1. Sr2TiNbO6 [P4/mmm, #123]: DFT-PBEsol lattice parameter along the a axis 5.593 Å, c-axis lattice parameter 3.971 Å, mass density 5.508 g/cm³, mean nearest-neighbor separation 2.139 Å
2. FeCo6 [R-3m], -0.75% biaxial strain in the (0001) plane: DFT-PBEsol lattice parameter along the a axis 2.439 Å, c-axis lattice parameter 42.41 Å, mass density 9.334 g/cm³, mean nearest-neighbor separation 2.439 Å, shortest Fe–X distance (X in the first shell) 2.439 Å, largest Fe–ligand distance in the first coordination shell 2.493 Å
3. NbTi2TaC4 [Pmmm, #47], under 16 GPa: DFT (r2SCAN) lattice parameter along the a axis 3.162 Å, lattice parameter b 4.554 Å, c-axis lattice parameter 5.814 Å, mass density 8.283 g/cm³, mean nearest-neighbor separation 2.134 Å, mean bond length between the C site and its 12 nearest neighbours 2.541 Å
4. ζ-Nb4C3: DFT-PBEsol lattice parameter along the a axis 3.121 Å, c-axis lattice parameter 30.41 Å, mass density 7.914 g/cm³, mean nearest-neighbor separation 2.180 Å; vs experimental value: a = 3.14, c = 30.1 Å (laitakarite type)
5. RbV8O16 [P-1, #2]: PBE+U lattice parameter along the a axis 6.116 Å, lattice parameter b 7.227 Å, c-axis lattice parameter 7.268 Å
6. HfZr2TiO8 [P-42m], -1.5% biaxial strain in the (001) plane: DFT-PBE lattice parameter along the a axis 5.025 Å, c-axis lattice parameter 5.155 Å, mass density 6.849 g/cm³, mean nearest-neighbor separation 1.997 Å, shortest Ti–X distance (X in the first shell) 1.865 Å, largest Ti–ligand distance in the first coordination shell 1.865 Å
7. CuInSn [P3m1]: DFT-PBE lattice parameter along the a axis 3.503 Å, c-axis lattice parameter 6.231 Å, mass density 7.452 g/cm³, mean nearest-neighbor separation 2.723 Å
8. Tm2Fe12Co5 [R-3m]: DFT-PBE lattice parameter along the a axis 8.374 Å, c-axis lattice parameter 12.36 Å
9. SrYCoO4 [I4mm, #107]: DFT-PBEsol lattice parameter along the a axis 3.697 Å, c-axis lattice parameter 11.87 Å, mass density 6.130 g/cm³, mean nearest-neighbor separation 2.020 Å
10. cubic InN: DFT-PBEsol lattice parameter along the a axis 4.980 Å, mass density 6.930 g/cm³, mean nearest-neighbor separation 2.156 Å, shortest In–X distance (X in the first shell) 2.156 Å, largest In–ligand distance in the first coordination shell 2.156 Å; vs experimental value: a = 4.98 Å (3C, 298 K), density = 6.97 g/cm³ (cubic, X-ray)
11. MgCdZn4O6 [R3, #146]: DFT (LDA) lattice parameter along the a axis 5.655 Å, c-axis lattice parameter 15.68 Å, mass density 5.668 g/cm³, mean nearest-neighbor separation 1.963 Å
12. AgCoSbF6 [P4_2nm, #102]: PBE+U lattice parameter along the a axis 5.325 Å, c-axis lattice parameter 9.997 Å